First-principles data

ωB97M(2) with measured sublimation enthalpies gives the reaction Ru(C2H5)Cp(CO)2(g) + 8 O2(g) → Ru(s) + 9 CO2(g) + 5 H2(g) (remark: the same calculation in ωB97M-V missed its lab check) an enthalpy of reaction at 298 K of -33.48 eV.
CCSD(T) with measured sublimation enthalpies and rev-vdW-DF2's formation energy of the solid predicts that the reaction Ru(Me-amd)2(CO)2(g) + 2 [Al(CH3)2Cl]2(g) → RuAl2(s) + 2 Al(CH3)Cl2(g) + 2 CH3CHNCH3(g) + CH2NH(g) + HCN(g) + 2 CO(g) + 6 CH3(g) (Me-amd: N,N'-dimethylacetamidinate) has an enthalpy of reaction at 298 K of 14.47 eV.
ωB97M(2) with measured sublimation enthalpies gives the reaction 4 Zn(C2H5)2(g) + MoI4(g) → Mo(s) + 4 Zn(C2H5)I(g) + 4 C2H4(g) + 2 H2(g) (remark: the same calculation in ωB97M-V missed its lab check) an enthalpy of reaction at 298 K of -1.41 eV.
ωB97M(2) with measured sublimation enthalpies and rev-vdW-DF2's formation energy of the solid gives NbSi2(s) formation via NbBr5(g) + 13/2 SiH3Cl(g) → NbSi2(s) + 5/4 SiBr4(g) + 13/4 SiH2Cl2(g) + 13/2 H2(g) (remark: the same calculation in ωB97M-V missed its lab check) an enthalpy of reaction at 298 K of -3.17 eV.
ωB97M(2) with measured sublimation enthalpies and rev-vdW-DF2's formation energy of the solid predicts that the reaction Co(iPr-amd)2(g) + AlH3(N(CH3)3)(g) → CoAl(s) + 2 CH3CN(g) + 6 C2H4(g) + 3 HCN(g) + 13/2 H2(g) (iPr-amd: N,N'-diisopropylacetamidinate) (remark: the same calculation in ωB97M-V missed its lab check) has an enthalpy of reaction at 298 K of 10.03 eV.
ωB97M-V with measured sublimation enthalpies and rev-vdW-DF2's formation energy of the solid gives the reaction 3 Rh(Me-amd)(CO)2(g) + 4/3 Si3H8(g) → Rh3Si4(s) + 3/2 CH3CHNCH3(g) + 3/2 CH3NCCH2(g) + 3 HCN(g) + 6 CO(g) + 25/3 H2(g) (Me-amd: N,N'-dimethylacetamidinate) (remark: this method missed its lab check) an enthalpy of reaction at 298 K of 0.72 eV.
ωB97M-V with measured sublimation enthalpies and rev-vdW-DF2's formation energy of the solid predicts that the reaction 2 NiCp2(g) + Si2H6(g) → Ni2Si(s) + cyclo[CH(SiH3)CHCHCHCH](g) + 3 CpH(g) (remark: this method missed its lab check) has an enthalpy of reaction at 298 K of -3.56 eV.
ωB97M-V with measured sublimation enthalpies and rev-vdW-DF2's formation energy of the solid gives the reaction RhH(PF3)4(g) + SiH3N(CH3)2(g) → RhSi(s) + 4 PF3(g) + CH3NCH2(g) + 5/2 H2(g) (remark: this method missed its lab check) an enthalpy of reaction at 298 K of 1.16 eV.
ωB97M(2) with measured sublimation enthalpies and rev-vdW-DF2's formation energy of the solid gives the reaction MoCl5(g) + 13/2 SiH2Cl2(g) → MoSi2(s) + 9/2 SiCl4(g) + 13/2 H2(g) (remark: the same calculation in ωB97M-V missed its lab check) an enthalpy of reaction at 298 K of -6.39 eV.
ωB97M-V with measured sublimation enthalpies and rev-vdW-DF2's formation energy of the solid gives the reaction 3 Al(CH3CH(CH2)CH3)3(g) + Sc(N(CH3)2)3(g) → Al3Sc(s) + 9/2 CH3CH(CH3)CH3(g) + 9/2 CH3C(CH2)CH3(g) + 3 CH3NCH2(g) + 3/2 H2(g) (remark: this method missed its lab check) an enthalpy of reaction at 298 K of 2.61 eV.
ωB97M-V with measured sublimation enthalpies and rev-vdW-DF2's formation energy of the solid predicts that the overall reaction Ni(CH2CHCH2)2 (g) + Si2H6 (g) → NiSi2 (s) + 2CH3CHCH2 (g) + 2H2 (g) (remark: this method missed its lab check) has an enthalpy of reaction at 298 K of -3.84 eV.
CCSD(T) with measured sublimation enthalpies and rev-vdW-DF2's formation energy of the solid predicts that the reaction 13/3 Al(CH3)3(g) + TiI4(g) + 13/2 H2(g) → Al3Ti(s) + 4/3 AlI3(g) + 13 CH4(g) has an enthalpy of reaction at 298 K of -8.96 eV.